Simulation summary

trigonal ZrSSe in #164 / B3LYP / theoretical Eg 1.11 eV; vs experiment: band gap = 1.46 eV (single crystal, n-type, approximate)